First-principles data

According to rev-vdW-DF2, cyclo[CH2CH2CH2CH2CH2CH2] adsorbed on Al-terminated Al3Ti(110) (remark: this method missed its lab check on binding energies) has a harmonic ΔG<sub>ads</sub> at 200 °C, 10 Pa of 0.69 eV, a harmonic ΔG<sub>ads</sub> at 300 °C, 10 Pa of 0.90 eV and a harmonic ΔG<sub>ads</sub> at 400 °C, 10 Pa of 1.12 eV.
At the RPBE//rev-vdW-DF2 level, CpH/Mo(321) (remark: the same calculation in rev-vdW-DF2 missed its lab check on binding energies) shows a harmonic ΔG<sub>ads</sub> at 200 °C, 10 Pa of -0.11 eV, a harmonic ΔG<sub>ads</sub> at 300 °C, 10 Pa of 0.16 eV and a harmonic ΔG<sub>ads</sub> at 400 °C, 10 Pa of 0.43 eV.
At the RPBE//rev-vdW-DF2 level, SiI3CH3 adsorbed on Mo/Si-terminated tetragonal MoSi2(110) (remark: the same calculation in rev-vdW-DF2 missed its lab check on binding energies) shows a harmonic ΔG<sub>ads</sub> at 200 °C, 10 Pa of 0.21 eV, a harmonic ΔG<sub>ads</sub> at 300 °C, 10 Pa of 0.49 eV and a harmonic ΔG<sub>ads</sub> at 400 °C, 10 Pa of 0.76 eV.
At the optB88-vdW//rev-vdW-DF2 level, SiH<sub>3</sub>Cl adsorption on Ru/Si-terminated CsCl-type RuSi(110) (remark: the same calculation in rev-vdW-DF2 missed its lab check on binding energies; some starts fell apart, so it may be short-lived) shows a harmonic ΔG<sub>ads</sub> at 200 °C, 10 Pa of -0.29 eV, a harmonic ΔG<sub>ads</sub> at 300 °C, 10 Pa of -0.05 eV and a harmonic ΔG<sub>ads</sub> at 400 °C, 10 Pa of 0.20 eV.
At the r2SCAN+rVV10//rev-vdW-DF2 level, TiI3 adsorbed on Si-terminated C54-TiSi2(111) (remark: the same calculation in rev-vdW-DF2 missed its lab check on binding energies) shows a harmonic ΔG<sub>ads</sub> at 200 °C, 10 Pa of -1.38 eV, a harmonic ΔG<sub>ads</sub> at 300 °C, 10 Pa of -1.10 eV and a harmonic ΔG<sub>ads</sub> at 400 °C, 10 Pa of -0.83 eV.
At the RPBE//rev-vdW-DF2 level, NH3 adsorbed on Si-terminated ZrSi2(021) (axes c < a < b) (remark: the same calculation in rev-vdW-DF2 missed its lab check on binding energies) shows a harmonic ΔG<sub>ads</sub> at 200 °C, 10 Pa of 0.67 eV, a harmonic ΔG<sub>ads</sub> at 300 °C, 10 Pa of 0.90 eV and a harmonic ΔG<sub>ads</sub> at 400 °C, 10 Pa of 1.13 eV.
According to r2SCAN+rVV10//rev-vdW-DF2, CH<sub>3</sub>CCH adsorbed on the Al-terminated θ-CuAl<sub>2</sub>(001) surface (remark: the same calculation in rev-vdW-DF2 missed its lab check on binding energies) has a harmonic ΔG<sub>ads</sub> at 200 °C, 10 Pa of -1.18 eV, a harmonic ΔG<sub>ads</sub> at 300 °C, 10 Pa of -0.92 eV and a harmonic ΔG<sub>ads</sub> at 400 °C, 10 Pa of -0.67 eV.
According to rev-vdW-DF2, CH2CHCCH adsorbed on Al/Co-terminated CoAl(110) (remark: this method missed its lab check on binding energies) has a harmonic ΔG<sub>ads</sub> at 200 °C, 10 Pa of -1.68 eV, a harmonic ΔG<sub>ads</sub> at 300 °C, 10 Pa of -1.37 eV and a harmonic ΔG<sub>ads</sub> at 400 °C, 10 Pa of -1.06 eV.
According to rev-vdW-DF2, CpH adsorbed on Si-terminated CoSi2(111) (remark: this method missed its lab check on binding energies) has a harmonic ΔG<sub>ads</sub> at 200 °C, 10 Pa of 0.36 eV, a harmonic ΔG<sub>ads</sub> at 300 °C, 10 Pa of 0.66 eV and a harmonic ΔG<sub>ads</sub> at 400 °C, 10 Pa of 0.94 eV.
At the optB88-vdW//rev-vdW-DF2 level, AlHCl<sub>2</sub>* on Co(0001) (remark: the same calculation in rev-vdW-DF2 missed its lab check on binding energies; a bond is so stretched that an adsorbate may be little more than its pieces; some starts fell apart, so it may be short-lived) shows a harmonic ΔG<sub>ads</sub> at 200 °C, 10 Pa of -0.50 eV, a harmonic ΔG<sub>ads</sub> at 300 °C, 10 Pa of -0.26 eV and a harmonic ΔG<sub>ads</sub> at 400 °C, 10 Pa of -0.01 eV.
At the r2SCAN+rVV10//rev-vdW-DF2 level, CH<sub>3</sub>C(CH<sub>2</sub>)CH<sub>3</sub> adsorbed on Al-terminated γ-TiAl(110) (remark: the same calculation in rev-vdW-DF2 missed its lab check on binding energies; the slab's lower magnetic state isn't used) shows a harmonic ΔG<sub>ads</sub> at 200 °C, 10 Pa of 0.60 eV, a harmonic ΔG<sub>ads</sub> at 300 °C, 10 Pa of 0.83 eV and a harmonic ΔG<sub>ads</sub> at 400 °C, 10 Pa of 1.06 eV.
At the r2SCAN+rVV10//rev-vdW-DF2 level, Ni/Si-terminated NiSi(111) with adsorbed CH<sub>3</sub>C(CH<sub>2</sub>)NH<sub>2</sub> (remark: the same calculation in rev-vdW-DF2 missed its lab check on binding energies) shows a harmonic ΔG<sub>ads</sub> at 200 °C, 10 Pa of -1.17 eV, a harmonic ΔG<sub>ads</sub> at 300 °C, 10 Pa of -0.87 eV and a harmonic ΔG<sub>ads</sub> at 400 °C, 10 Pa of -0.56 eV.
According to rev-vdW-DF2, HI* on Rh(111) (remark: this method missed its lab check on binding energies; some starts fell apart, so it may be short-lived) has a harmonic ΔG<sub>ads</sub> at 200 °C, 10 Pa of 0.27 eV, a harmonic ΔG<sub>ads</sub> at 300 °C, 10 Pa of 0.48 eV and a harmonic ΔG<sub>ads</sub> at 400 °C, 10 Pa of 0.69 eV.
According to rev-vdW-DF2, Al(Me-amd)(CH3)2 adsorbed on Al-terminated RuAl(100) (Me-amd: N,N'-dimethylacetamidinate) (remark: this method missed its lab check on binding energies) has a harmonic ΔG<sub>ads</sub> at 200 °C, 10 Pa of -0.06 eV, a harmonic ΔG<sub>ads</sub> at 300 °C, 10 Pa of 0.32 eV and a harmonic ΔG<sub>ads</sub> at 400 °C, 10 Pa of 0.70 eV.
At the optB88-vdW//rev-vdW-DF2 level, Al/Rh-terminated RhAl(110) with adsorbed RhF<sub>3</sub> (remark: the same calculation in rev-vdW-DF2 missed its lab check on binding energies; some starts fell apart, so it may be short-lived) shows a harmonic ΔG<sub>ads</sub> at 200 °C, 10 Pa of -3.65 eV, a harmonic ΔG<sub>ads</sub> at 300 °C, 10 Pa of -3.36 eV and a harmonic ΔG<sub>ads</sub> at 400 °C, 10 Pa of -3.08 eV.
According to optB88-vdW//rev-vdW-DF2, Ir(acac)(CO)2 adsorbed on Ir(111) (acac: acetylacetonate) (remark: the same calculation in rev-vdW-DF2 missed its lab check on binding energies) has a harmonic ΔG<sub>ads</sub> at 200 °C, 10 Pa of -1.56 eV, a harmonic ΔG<sub>ads</sub> at 300 °C, 10 Pa of -1.26 eV and a harmonic ΔG<sub>ads</sub> at 400 °C, 10 Pa of -0.97 eV.